Simulation summary

With RPBE-D3//r²SCAN+rVV10, we obtain for the H₂Se adsorption complex on OH-covered amorphous SiO₂, with 4.1 OH groups/nm² (undissociated, 0.69 molecules/nm²) (remark: the same calculation in r2SCAN+rVV10 missed its lab check; one small patch, and a learned potential made the glass; the surface is metastable, as it has a lower form) an adsorption energy (negative if bound) of -0.50 eV.